Calculated properties

We ran r2SCAN on the (110) surface of Heusler Co2TiAl (Fm-3m) and found that its work function is 4.51 eV. We ran r2SCAN on the (201) facet of cubic V6NiGa intermetallic (Pm-3, no. 200) and found that its work function is 4.25 eV. When the (110) facet of cubic Ti2TaSn intermetallic (Fm-3m, no. 225) is calculated with r2SCAN, the work function is 4.23 eV. We ran r2SCAN on the (001) surface of Sr4Mo3O10 (I4/mmm) and found that its work function is 1.65 eV. We ran r2SCAN on the (201) facet of orthorhombic FeAl6 intermetallic (Cmcm, no. 63) (non-spin-polarized) and found that its work function is 4.17 eV. We ran r2SCAN on the (331) surface of Co2AlSi (Fm-3m) and found that its work function is 4.56 eV. We ran r²SCAN+rVV10 on the (001) surface of Sc2SiSe (I41/amd) and found that its work function is 4.20 eV. We ran r2SCAN on the (211) facet of tetragonal Hf4NiGa intermetallic (P4/mcc, no. 124) and found that its work function is 4.15 eV. We ran r2SCAN on the (100) surface of Zr2ReIn (Fm-3m) and found that its work function is 3.51 eV. We ran r2SCAN on the (0001) surface of Zr5CuSb3 (P63/mcm) and found that its work function is 3.26 eV. We ran r2SCAN on orthorhombic lanthanum ruthenium nitride La2RuN3(001) surface (Immm, no. 71) and found that its work function is 2.48 eV. When the (01-12) surface of L11 PdAg (R-3m) is calculated with r2SCAN, the work function is 4.81 eV. When cubic barium platinum germanide BaPtGe(110) surface (P2_13, no. 198) is calculated with r2SCAN, the work function is 2.22 eV. We ran r2SCAN on the (10-10) surface of Ta2GaC MAX phase (P63/mmc) and found that its work function is 3.99 eV. When trigonal iron germanide Fe2Ge(01-12) surface (P-3m1, no. 164) is calculated with r2SCAN, the work function is 4.54 eV. When orthorhombic tantalum cobalt boride Ta2CoB2(103) surface (Immm, no. 71) is calculated with r2SCAN, the work function is 4.08 eV.